| Formula | Space group | Functional | Result |
|---|---|---|---|
| Y4Se2S | R-3m | r2SCAN+rVV10 | net spin moment 0.17 μB/atom |
| LaCdB5O10 | P21/c | r2SCAN | average Bader charge of La 2.29 e; average Bader charge of Cd 1.40 e; average Bader charge of B 2.43 e; average Bader charge of O -1.58 e |
| NbAuZn | I4mm | r2SCAN | Nb 4d PDOS per atom integrated over occupied states 4.6; mean energy of the filled niobium 4d states measured from the Fermi level -2.03 eV; Au 5d PDOS per atom integrated over occupied states 9.6; mean energy of the filled gold 5d states measured from the Fermi level -5.14 eV; Zn 3d PDOS per atom integrated over occupied states 9.9; mean energy of the filled zinc 3d states measured from the Fermi level -7.44 eV |
| Mg3MnTe4 | Pmn21 | r2SCAN+rVV10 | largest sphere-integrated spin magnetic moment 4.41 μ_B; energy difference E_non-AM − EAM between the most stable non-altermagnetic and altermagnetic orders -1.1 meV per magnetic atom |
| BaCuSeF | P4/nmm | r2SCAN shifted to the HSE06 gap | ordinary-ray index of refraction at a wavelength of 589 nm 2.52; refractive index for 589 nm light polarised parallel to the c-axis 2.30 |
| La2Pt3Ge4Si | P-4m2 | r2SCAN | σ_abs/V for a small spherical nanoparticle in water at λ = 400–700 nm 15 μm²/μm³; σ_abs/V for a small spherical nanoparticle in water at λ = 700–1350 nm 4.9 μm²/μm³ |
| BaScF5 | Immm | HSE06 | computed minimum direct band gap 8.98 eV; computed energy gap including spin-orbit interaction 8.90 eV |
| Nd4Rh4Ge3 | C2/c | r2SCAN | electronic density of states at the Fermi level N(EF) 0.43 per eV per atom |
| CaYCu2 | Fm-3m | r2SCAN | CIE L* 71; a* -4; CIE 1976 b* coordinate 10; chroma in the CIE L*a*b* colour space 11 |
| InGaF4 | C2/m | r2SCAN | average Bader charge of In 0.94 e; average Bader charge of Ga 2.22 e; average Bader charge of F -0.79 e |
| Rb2NaMn3F12 | P-1 | r2SCAN+U | electron effective mass in a direction tilted 4 degrees from the a axis 9.6 m_e; effective electron mass along a direction 19° from [010] 27 m_e |
| Sc6MnCo5 | Immm | r2SCAN | nearest-neighbour Sc–Co distance 2.71 Å; nearest-neighbour Sc–Mn distance 2.80 Å |
| CoIrGaAl | F-43m | r2SCAN | electronic density of states at the Fermi level N(EF) 0.23 per eV per atom |
| CuPtF6 | P-1 | r2SCAN | 44 component of the elastic stiffness tensor in Voigt notation 20.0 GPa; 55 component of the elastic stiffness tensor in Voigt notation 29.0 GPa; 66 component of the elastic stiffness tensor in Voigt notation 18.8 GPa; 14 component of the elastic stiffness tensor in Voigt notation 1.6 GPa; 15 component of the elastic stiffness tensor in Voigt notation -7.2 GPa; 16 component of the elastic stiffness tensor in Voigt notation -3.9 GPa |
| Zr4Ru3Ir | Pmmm | r2SCAN | absorptive part of the interband relative permittivity at 3 eV 18; absorptive part of the interband relative permittivity at 5 eV 14 |
| Ag2Ga3 | Fdd2 | r2SCAN | formation energy from the elements 0.10 eV per atom |